{"formula": "orthorhombic AgNS2", "sg": "Imm2", "case": "pressure: 2 GPa", "xc": "PBE+D3(BJ)", "mean density of states in a window of roughly ±0.2 eV centred on EF [states/eV per atom]": 0.444, "average vF [10⁵ m/s]": 4.268}
{"formula": "orthorhombic NbWO4", "sg": "Cmmm", "xc": "DFT (PBEsol)", "mean density of states in a window of roughly ±0.2 eV centred on EF [states/eV per atom]": 0.475, "G_VRH [GPa]": 125.2, "E_Hill [GPa]": 326.8, "ν (Hill average)": 0.305, "longitudinal wave velocity of the polycrystalline aggregate [km/s]": 7.311, "S-wave velocity of the polycrystalline material [km/s]": 3.874}
{"formula": "rhombohedral TiTa2HfSi4", "sg": "R3m", "xc": "DFT (PBEsol)", "mean density of states in a window of roughly ±0.2 eV centred on EF [states/eV per atom]": 0.590}
{"formula": "cubic CuCl2", "sg": "Fm-3m", "xc": "PBE+D3(BJ)", "mean density of states in a window of roughly ±0.2 eV centred on EF [states/eV per atom]": 1.578, "average vF [10⁵ m/s]": 1.684, "energy relative to the P4/mmm phase [meV atom⁻¹]": 195.2}
{"formula": "PtPdGeSi", "sg": "P21/m", "case": "+0.5% biaxial strain in the (100) plane", "xc": "DFT (PBEsol)", "mean density of states in a window of roughly ±0.2 eV centred on EF [states/eV per atom]": 0.269, "energy relative to the unstrained structure [meV atom⁻¹]": 0.536, "average in-plane normal stress (+ tensile, − compressive) [GPa]": 1.161}
{"formula": "tetragonal NiCoBi2O6", "sg": "P4mm", "case": "under uniaxial strain of -2% in the [001] direction", "xc": "DFT-LDA", "mean density of states in a window of roughly ±0.2 eV centred on EF [states/eV per atom]": 0.694, "largest single-site spin moment (m_max) [μB]": 0.000}
{"formula": "hexagonal Hg2AsF", "sg": "P-6m2", "case": "(0001) biaxial strain, ε = +0.75%", "xc": "LAK", "mean density of states in a window of roughly ±0.2 eV centred on EF [states/eV per atom]": 0.263, "average vF [10⁵ m/s]": 6.214}
{"formula": "HfTaTi2Si4", "sg": "Pmmm", "xc": "r2SCAN meta-GGA", "mean density of states in a window of roughly ±0.2 eV centred on EF [states/eV per atom]": 0.521}
{"formula": "hexagonal ZnCu3NiCo3", "sg": "P-6m2", "case": "pressure: 4 GPa", "xc": "RPBE", "mean density of states in a window of roughly ±0.2 eV centred on EF [states/eV per atom]": 0.794, "spin polarisation in the vicinity of the Fermi level [%]": -53.70, "largest single-site spin moment (m_max) [μB]": 1.518}
{"formula": "monoclinic AlTi4SiC2", "sg": "Pm", "xc": "DFT (PBEsol)", "mean density of states in a window of roughly ±0.2 eV centred on EF [states/eV per atom]": 0.438}
{"formula": "trigonal ordered Sn0.125Si0.875", "sg": "P3m1", "case": "under uniaxial strain of +1.2% in the [0001] direction", "xc": "DFT (PBEsol)", "mean density of states in a window of roughly ±0.2 eV centred on EF [states/eV per atom]": 0.121, "energy relative to the unstrained structure [meV atom⁻¹]": 1.648, "uniaxial tensile stress (negative in compression) [GPa]": 2.026}
{"formula": "tetragonal ZnPdTi2", "sg": "P4/mmm", "case": "(001) biaxial strain, ε = +2%", "xc": "rSCAN", "mean density of states in a window of roughly ±0.2 eV centred on EF [states/eV per atom]": 1.006, "average vF [10⁵ m/s]": 3.030, "average in-plane normal stress (+ tensile, − compressive) [GPa]": 1.749}